Simulation summary

We ran r2SCAN+rVV10 on perovskite BaZrO₃ with 1 Bi_Ba and 1 Li_Ba substitutions in 8 formula units (zero-stress geometry in P4mm, lowest-energy atomic arrangement found, axes chosen so that apc ≤ bpc ≤ cpc) (remark: not checked against measurements) and found that its a is 4.180 angstrom, its unit-cell dimension b is 4.180 angstrom, its c-axis lattice constant is 4.185 angstrom, its unit-cell volume per formula unit (V/Z) is 73.13 Å³ and its average M–X–M angle between connected octahedra is 168.2 °.
We ran LC-ωPBE-D3(BJ)/SMD//B3LYP-D4 on water-induced Ga–N bond scission in aqueous GaF₂(H₂O)-NHGa(OH)₂(H₂O) (a molecular model of GaN) (hydrolytic cleavage in neat water with 3 additional explicit waters) (remark: this method missed its lab check; includes the metal's uptake of water; the metal may hold too few waters; forms with a further bridge, which can be much lower, were left out) and found that its G_rel of the reactant complex (RC) at 25 °C, with the infinitely separated reactants set to zero is -3.8 kJ/mol, its free energy change from the separate reactants to the Ga-N bond-breaking transition state at 25 °C is 53.4 kJ/mol and its product-complex free energy at 25 °C, referenced to the free reactants is -18.3 kJ/mol.
When the band of the antisymmetric deformation of CH3 bonded to N (mixed with the umbrella of CH3 bonded to N; the higher in wavenumber of 2 such; 16 modes per cell) at the reacting site after the step Hf(NMe2)4 → Hf(NMe2)3* + NMe2* on uncovered (111) face of iridium (computational cell 1.0 nm² in area) is calculated with r2SCAN+rVV10 (remark: such values missed their lab check in r2SCAN+rVV10; the product may have lower forms), the ν̃_harm of the band's lowest-wavenumber component is 1413 cm⁻¹ and the highest harmonic frequency in the band is 1501 cm⁻¹.
We ran ωB97X-D3(BJ) on the bimolecular gas-phase insertion step SiCl₂ + Nb(CH₃)₃Cl₂ → Nb(SiCl₃)(CH₃)₃Cl and found that its Hirshfeld atomic charge q(Nb) in the product is 0.69 e and its Hirshfeld atomic charge q(Si) in the product is 0.19 e.
When the recoil ejection of OSiF2(OH) from the surface of α-cristobalite SiO₂(101), 4.9 nm⁻² F, + 3.7 nm⁻² HF (12.48 eV center-of-mass recoil of OSiF₂(OH) along the outward normal, with its O atom 2.60 Å below the highest atom and 1 O-Si bond to the substrate, cell area 1.63 nm², T = 0 K, one trajectory) is calculated with r2SCAN molecular dynamics, the potential energy gained by the system at time 11.8 fs is 1.47 eV, the potential energy gained by the system at time 22.3 fs is 3.08 eV, the potential energy gained by the system at time 36.19 fs is 5.44 eV, the potential energy gained by the system at time 53.39 fs is 8.20 eV, the potential energy gained by the system at time 80.6 fs is 8.77 eV and the potential energy gained by the system at time 116.47 fs is 8.82 eV.
We ran RPBE//rev-vdW-DF2 on the reaction HMe-amd* → Me-amd* + H* on Al-terminated NiAl(100) (HMe-amd: N,N'-dimethylacetamidine, Me-amd: N,N'-dimethylacetamidinate) and found that its forward barrier Ea,fwd, referenced to the adsorbed reactant is 1.11 eV and its ETS − E(gas-phase reactant) is -0.62 eV.
We ran r2SCAN on a Si dangling bond (backed by one Ge, one O and one Si) with added OH near the interface of HfO2/SiO2 on Si0.5Ge0.5(001) strained to Si (in Si₀.₅Ge₀.₅, 0.4 Å from interface 4 (lower (001) face of Si₀.₅Ge₀.₅, against SiO₂)) (remark: one site in one model; shallow levels aren't counted; a lower structure may be missing) and found that its sole stable charge state within the Si₀.₅Ge₀.₅ band gap is 0.00 e.
When the reaction Cu(hfac)(cod)* + H* → Cu(cod)* + Hhfac* on Al/Cu-terminated θ-CuAl2(101) (Hhfac: hexafluoroacetylacetone (enol), cod: 1,5-cyclooctadiene, hfac: hexafluoroacetylacetonate) is calculated with RPBE//rev-vdW-DF2 (remark: the saddle is only one stage's, and another may be higher; a lower path, on which other bonds change too, may exist; a much lower path may exist; DFT didn't follow the whole path), the Ea relative to separately adsorbed reactants is 2.70 eV.
When the complex formed by Ta on the Hf site and Y on the Hf site in polar orthorhombic hafnium oxide (Pca2₁) (charge +1, spin 1/2, about C1 symmetry, nucleus: O with 3 Hf at 2.09 to 2.17 Å and 1 Y at 3.04 Å, 2.7 Å from the atom with the most spin) is calculated with HSE06 (remark: the electron may be partly the host's own), the p-orbital spin population in the atom's PAW sphere is 0.042 electrons.
We ran r2SCAN+rVV10//rev-vdW-DF2 on adsorbed CH₃Cl on the Al/Cu-terminated (001) facet of the η2 phase of CuAl (lattice parameters a > c > b) (remark: the same calculation in rev-vdW-DF2 missed its lab check on binding energies) and found that its harmonic Gibbs free energy of adsorption at 10 Pa and 200 °C is 0.58 eV, its harmonic Gibbs free energy of adsorption at 10 Pa and 300 °C is 0.78 eV and its harmonic Gibbs free energy of adsorption at 10 Pa and 400 °C is 0.99 eV.
When an ordered monolayer of the amine C8H19N (R-NH2 → RNH2*, R = octyl) on bare tetragonal SrTiO3(001), SrO-ended (1-molecule cell, 3.3 molecules/nm²) is calculated with optB88-vdW on rev-vdW-DF2 geometries (remark: not checked against measurements), the reaction energy per molecule relative to the uncoated surface and gas-phase molecules (negative = favorable) is -1.61 eV.
When an O atom (bonded to 3 In and 1 Zn; 3.20 Å from the defect) at interstitial H (charge -1; as a hydroxyl; nearest metals In at 2.6 Å, In at 2.7 Å, In at 3.2 Å, In at 3.2 Å and In at 3.4 Å) in a-InZnO (In:Zn = 1:1) is calculated with LAK on r2SCAN geometries (remark: such values missed their lab check; a learned potential made the glass; it may ionize in a larger cell; metals trap two of the electrons, and in HSE06 such forms are almost never as stable as charge +1), the NQCC C_Q for ¹⁷O is 1.40 MHz.
When the Cu-Cl pair (Cu on Ru's site and Cl off-centre on a vacant Ru site) in Ru (P63/mmc) (96-site supercell, 3.50 Å apart, on lattice sites 3.79 Å apart, sharing 2 host neighbours, Cl beside 3 Ru) is calculated with PBEsol on rescaled r2SCAN geometries (remark: the same calculation in r2SCAN missed its lab check on indium's pairs in Cu and Ag; may include binding to the vacancy beside Cl), the binding energy of the complex (positive if association is favoured) is 0.015 eV.
When the band of the rock of NH2 bonded to Si (mixed with the Si-N stretch of NH2 bonded to Si; the higher in wavenumber of 2 such; 4 modes per cell) at the reacting site after the step N-MoF5* + NH3 → N-MoF4(NH2)* + HF (earlier: MoF6 binds at N-H and loses F as HF; one surface proton had also moved) on β-Si₃N₄(0001) surface terminated with 6.0 NH₂ and 6.0 NH per nm² (computational cell 1.5 nm² in area) is calculated with PBEsol (remark: not checked against measurements; the product may have lower forms; less sure, as it couples to atoms that were held), the IR intensity per cell with the field normal to the surface is 30 km/mol.
When the complex formed by N on the O site and Nb on the Zr site in baddeleyite (zirconia) (charge -1, spin 1/2, on the O site with 4 Zr at a mean 2.21 Å, about C1 symmetry, nucleus: Nb with 6 O at 2.03 to 2.28 Å and 1 N at 2.04 Å, part of the defect and with the most spin) is calculated with r2SCAN on HSE06 geometries (remark: transition-metal guests' couplings missed their lab check; the orbital term is left out, and may be large; in a test radical the isotropic part was over 25% off the all-electron value), the axial part (A∥ − A_iso)/2 of the niobium-93 hyperfine tensor is -82.3 MHz.
We ran r2SCAN molecular dynamics on the recoil ejection of SiHCl from the surface of H-terminated Si₀.₅Ge₀.₅(100)-(2×1) (one H per dimer atom) after addition of 3.3 HCl per nm² (recoil: 5.953 eV to whole SiHCl, direction: outward normal, Si-Ge bonds to surface: 2, depth of group's Si below highest atom: 3.49 Å, cell: 1.22 nm², temperature: 0 K, one trajectory) and found that its mag. moment on the SiHCl (atomic spheres, 244 fs) is 0.00 μB.
When an extra Ni atom in amorphous SiO2 of ordinary density, built by bond switching (charge +1, mean over cells) is calculated with r2SCAN (remark: not checked against measurements; the glass is a bond-switching model), the migration energy barrier to a distance of 10 Å, referenced to the lowest site is 0.85 eV.
When O diffusion along a Σ9 symmetric tilt grain boundary in bcc W with (221) boundary plane and [1-10] tilt axis is calculated with PBEsol (remark: the same calculation in r2SCAN missed its lab check), the interstitial O Em ∥ [1-10] is 1.60 eV and the interstitial O Em ∥ [11-4] is 1.60 eV.
When the reaction B2H6(g) → BH3* + BH3(g) (dissociative adsorption; one BH3 stays on the Ga atom) at the two atoms of one dimer (bare Ge and bare Ga) on otherwise H-covered Ge(001)-2×1 (2.56 nm² cell) is calculated with r2SCAN+rVV10, the interatomic distance of the newly created B-Ga bond in the reaction product is 2.31 angstrom.
We ran PBE0-D3(BJ)/SMD//B3LYP-D4 on the aqueous cleavage of the Si-O bond of Si(OSi(OH)3)F2-OSi(OH)3 (a cluster model of SiO2) by HF2⁻ (3 additional explicit H₂O, etchant at 1 mol L⁻¹, associative reaction path) (remark: this method missed its lab check; the change with temperature is unreliable) and found that its log10 of the pseudo-first-order Eyring rate constant per bond in s⁻¹ at 80 °C and 1 mol/L etchant is 7.3.
We ran ωB97M-V/SMD//B3LYP-D4 on the aqueous cleavage of the Si-O bond of SiF3-OSiH3 (a cluster model of SiO2) by F⁻ (no further explicit waters, etchant at 1 mol/L, associative path) (remark: this method missed its lab check; with so few waters the separated reactants lie too high, so the etchant seems too reactive) and found that its Eel(reactant complex) − Eel(separated reactants) is -4.0 kJ/mol, its relative electronic energy of the adduct intermediate (separated reactants set to zero) is -147.1 kJ/mol and its ΔE_elec of the product complex vs. separated reactants is 12.2 kJ/mol.
When the gas-phase reaction of IrH(PF₃)₃ with HI giving the oxidative-addition product IrH₂I(PF₃)₃ is calculated with ωB97X-D3(BJ), the Hirshfeld atomic charge q(Ir) in the product is -0.15 e.
When thermal ALD of Rh on Rh(100) from Rh(CH2CHCH2)3, then O3, then H2 (doses: 10 Pa for 2 s then 100 Pa for 10 s then 100 Pa for 10 s, with 5 s purges) is calculated with a mean-field microkinetic model on r2SCAN+rVV10//rev-vdW-DF2 (worse than guessing on published processes) (remark: this model missed its lab check; the precursor already loosens a ligand as it lands; the model has no sink for the precursor's carbon, so any that stays limits growth; no sign that the precursor is stable; saturation is unsure, as dense layers rebuild the surface), the highest temperature of the ALD window, scanned from 50 to 400 °C is 400 °C.
We ran r2SCAN on titanium aluminide (P4/mmm) (L1₀, compressive loading along [110], remaining stress components relaxed to zero) and found that its (V − V0)/V0 at 0.8% strain in compression is -0.4 %, its (V − V0)/V0 at 2% strain in compression is -0.9 %, its (V − V0)/V0 at 4% strain in compression is -2.0 %, its (V − V0)/V0 at 6% strain in compression is -3.0 %, its (V − V0)/V0 at 8% strain in compression is -4.1 % and its (V − V0)/V0 at 10% strain in compression is -5.2 %.